Computed values

crystal; space group; case; method; remark; result
ZnPt₃Sc₂; P3̄m1; -; HISS+SOC; -; D(E) averaged from about 0.2 eV below to about 0.2 eV above EF 0.446 states/eV per atom
TiMo₂C₃; I4/mmm; -; vdW-DF2; -; cell volume per atom 11 A^3/atom
Zn₅Au; P6̄2m; at 10 GPa; r2SCAN meta-GGA; -; frequency of the lowest Γ-point optical mode (negative values denote imaginary frequencies) 103.8 1/cm
GaAl3N4; P-43m; +0.75% biaxial strain in the (001) plane; DFT (PBEsol); without LO-TO splitting; ω_max(Γ) 700 1/cm
CuTiZr; P4/nmm; -; HSE06 hybrid DFT; -; cell volume per atom 17 A^3/atom
HfZrIn; P4/nmm; -2.4% biaxial strain in the (110) plane; DFT-LDA; -; D(E) averaged from about 0.2 eV below to about 0.2 eV above EF 0.895 states/eV per atom
ZnCo₄Hf₃; R3̄m; -; DFT (PBEsol); -; "D(E) averaged from about 0.2 eV below to about 0.2 eV above EF 0.548 states/eV per atom; spin polarization near EF 28.27 %; modulus of rigidity (Hill average) 66.86 GPa; Young's modulus (Voigt–Reuss–Hill average) 177.7 GPa; second-order elastic constant C11 271.8 GPa; second-order elastic constant C12 131.2 GPa"
Zn₂BeHgS₂Se₂; P2; -; DFT (PBEsol); without LO-TO splitting; ω_max(Γ) 479 1/cm
potassium tin tribromide (KSnBr₃); R3c; -; PET-OMat-S (machine-learned potential); -; "second-order elastic constant C44 6.98 GPa; ω_max(Γ) of the simulation cell 156.2 1/cm; isotropic Poisson ratio (VRH) 0.147; longitudinal sound velocity vl (polycrystalline) 1.905 km s⁻¹; polycrystalline transverse sound velocity 1.225 km s⁻¹; Debye temperature from elastic wave velocities 117.7 K"
SnCaBa₂S₄; P2/m; -; r2SCAN meta-GGA; doubtful; harmonic mean of the directional hole effective masses 0.579 m_0
NaBrF2; P63/mmc; -1.5% uniaxial strain along [0001]; r2SCAN meta-GGA; -; average lateral strain 0.622 %
rock-salt titanium mononitride; Fm3̄m; +2.4% shear strain between [001] and [110]; DFT (PBEsol); -; "total EPC strength λ 0.671; electronic mean free path ℓ at 300 K 4.370 nm"
AlBP₂; Pmn2₁; +2.4% uniaxial strain along [001]; HSE06 hybrid DFT; -; calculated minimum direct band gap 1.475 eV
In2Al2NSb3; P3m1; -; DFT (PBEsol); -; formation energy from the elements 0.1 eV/atom
GeSn₉; R3m; -1.5% biaxial strain in the (0001) plane; HSE06 hybrid DFT; -; calculated energy band gap 0.0 eV
YCaSe₂; P4/mmm; -; DFT (PBEsol); -; "D(E) averaged from about 0.2 eV below to about 0.2 eV above EF 0.307 states/eV per atom; average Fermi velocity 7.778 10⁵ m/s; modulus of rigidity (Hill average) 42.62 GPa; Young's modulus (Voigt–Reuss–Hill average) 106.2 GPa; second-order elastic constant C11 122.9 GPa; second-order elastic constant C12 70.72 GPa"
Ga₄B₃As₇; R3m; -; PET-OMAD-S (machine-learned potential); -; "modulus of rigidity (Hill average) 49.61 GPa; Young's modulus (Voigt–Reuss–Hill average) 124.4 GPa; second-order elastic constant C11 148.5 GPa; second-order elastic constant C12 47.44 GPa; second-order elastic constant C13 44.95 GPa; second-order elastic constant C33 189.0 GPa"
MgBaC₂O₆; R3̄; -; HSEsol; without LO-TO splitting; ω_max(Γ) 1523 1/cm
Cd₃MgSeTe₃; P3m1; -1.5% uniaxial strain along [11-20]; PET-MAD-S 1.6 (machine-learned potential); -; "strain-induced change in total energy 0.802 meV per atom; σ_uniaxial (tensile > 0) -0.520 GPa"
InRb₂KCl₆; R3̄; -; r2SCAN meta-GGA; without LO-TO splitting; ω_max(Γ) 280 1/cm
Al₅Ga₂Ag; Fmmm; -; HSE03; -; calculated energy band gap 0.0 eV
Ti2CuAl3; R-3m; +0.75% biaxial strain in the (11-20) plane; r2SCAN+D3(BJ); -; "D(E) averaged from about 0.2 eV below to about 0.2 eV above EF 0.463 states/eV per atom; spin polarization near EF -39.03 %; largest local spin magnetic moment μ_spin 0.803 Bohr magnetons; strain-induced change in total energy 1.574 meV per atom; avg. in-plane stress (+ = tension) 2.250 GPa"
Mn2FeB2; Cmmm; -; DFT (PBEsol); -; total magnetic moment per atom 1.0 μ_B/atom
Bi₂CaS₄; Cmcm; -; HSE06 hybrid DFT; -; cell volume per atom 25 A^3/atom